{"formula": "TaMoAs2I2", "sg": "No. 8", "case": "2D slab, 1L", "xc": "PBE+D3(BJ)", "remark": "doubtful", "vacuum work function [eV]": 3.4}